Simulation summary

hydrogen interstitial defect in amorphous In-Ga-Zn oxide of metal composition In:Ga:Zn = 1:2:1, 171-atom sample no. 8; r²SCAN + transition-state theory (remark: a learned potential made the glass; the activation energy is too high, to judge by measurements); diffusion activation energy of the defect (charge state +1, 100–400 °C) 1.39 eV; log D<sub>0</sub> (base 10, D<sub>0</sub> in cm²/s) from the Arrhenius relation D = D<sub>0</sub> exp(-E<sub>a</sub>/kT), q = +1, 100 to 400 °C -1.2